crystal & space group & system & functional & remark & result \\
\hline
intermetallic Ba$_{5}$Ga$_{2}$Al$_{3}$Sn & P$\bar{6}$m2, #187 & - & HSE06 & - & density of states within about 0.4 eV of the Fermi level 0.301 states/eV per atom; shear modulus (Hill average) 24.30 GPa; Young's modulus (Hill average) 58.52 GPa; elastic constant C11 67.58 GPa; elastic constant C12 15.60 GPa; elastic constant C13 16.01 GPa \\
PtPd$_{8}$As$_{2}$ (platinum palladium arsenide) & P$\bar{1}$, #2 & neutral vacant palladium site (next to 2 As), 33-atom cell, chemical potentials of the pure elements & PBEsol & - & formation energy 1.03 eV \\
Ta5TiIn2 & I4/mmm & - & PET-OMAD-S (machine-learned potential) & - & formation energy 0.04 eV/atom \\
Ba$_{4}$ScBi$_{3}$O$_{12}$ (barium scandium bismuth oxide) & Im$\bar{3}$m, #229 & iron incorporated on the bismuth sublattice, 1 out of 6 & PBEsol & - & substitution energy -0.62 eV \\
AgAuCl4 & - & neutral Cl vacancy (2-fold site) in a sheet, 36-atom cell & HISS & doubtful & ionization energy 8.24 eV \\
Mn$_{4}$ZnGaC$_{2}$ (manganese zinc gallium carbide) & P$\bar{6}$m2, #187 & - & HSE06 & - & net magnetic moment 1.31 μB/atom \\
Be2Hf & P6/mmm & Ti substituting for Hf, 1 in 12 & r²SCAN+SOC & - & density of states within about 0.4 eV of the Fermi level 0.522 states/eV per atom \\
intermetallic VMoPt$_{4}$ & Pmmm, #47 & - & r²SCAN & - & lattice constant a 2.739 Å; lattice constant b 3.900 Å; lattice constant c 8.318 Å; density 17.33 g/cm³; mean distance to the nearest neighbour 2.713 Å; mean distance from V to its 12 nearest neighbours 2.742 Å \\